Al(CH<sub>3</sub>O) adsorbate on D0₂₃-type ZrAl<sub>3</sub>(110), Al termination / rev-vdW-DF2 / shortest Al(adsorbate)–Al(surface) bond length: 2.53 Å / shortest interfacial Al–Zr bond, adsorbate Al to surface Zr: 3.44 Å / shortest interfacial O–Al bond, adsorbate O to surface Al: 1.97 Å / C–H bond length in the adsorbate: 1.10 Å / Al–O bond length in the adsorbate: 1.85 Å / C–O bond length in the adsorbate: 1.44 Å
Al(CH3)2Cl adsorbed on Al-terminated θ-CuAl2(001) precovered with 1.1 iPr-amd per nm², 1.83 nm² cell, iPr-amd: N,N'-diisopropylacetamidinate / rev-vdW-DF2 / shortest Al(adsorbate)–Al(surface) bond length: 2.78 Å / shortest interfacial Cl–Al bond, adsorbate Cl to surface Al: 2.45 Å / max. Al-C bond length (adsorbate): 1.99 Å / Al–Cl bond length in the adsorbate: 2.32 Å
Al(N(CH3)2)2(acac) adsorbed on Al-terminated NiAl(100), acac: acetylacetonate / rev-vdW-DF2 / shortest Al(adsorbate)–Al(surface) bond length: 2.95 Å / shortest interfacial C–Al bond, adsorbate C to surface Al: 2.14 Å / shortest interfacial O–Al bond, adsorbate O to surface Al: 1.81 Å / shortest interfacial N–Al bond, adsorbate N to surface Al: 1.99 Å / longest carbon-carbon bond length in the adsorbate: 1.52 Å / max. Al-O bond length (adsorbate): 1.96 Å
AlH(CH<sub>3</sub>) adsorbed on the CH<sub>3</sub>O-precovered Al-terminated Al<sub>3</sub>Ta(110) surface (8.6 CH<sub>3</sub>O/nm²), simulation cell of 1.4 nm² in the surface plane / rev-vdW-DF2 (remark: the surface itself rearranges; the layer rearranges into a lower form than its reference; an adsorbed state may be short-lived; the layer has a lower arrangement that the search missed) / shortest Al(adsorbate)–Al(surface) bond length: 2.64 Å / shortest interfacial Al–Ta bond, adsorbate Al to surface Ta: 2.64 Å / shortest interfacial H–Al bond, adsorbate H to surface Al: 1.69 Å / Al–C bond length in the adsorbate: 2.02 Å / C–H bond length in the adsorbate: 1.10 Å / Al–H bond length in the adsorbate: 1.95 Å